Calculated properties

[r2SCAN+rVV10] TlYSe2 [P63/mmc]: total magnetic moment per atom = 0.0 μ_B/atom
[GGA-PBEsol] Zn3F7 [#65]: total magnetic moment per atom = 0.0 μ_B/atom
[GGA-PBEsol] Mg2NiPd [#225]: total magnetic moment per atom = 0.0 μ_B/atom
[r2SCAN+rVV10] SrPbS2 [I41/amd]: total magnetic moment per atom = 0.0 μ_B/atom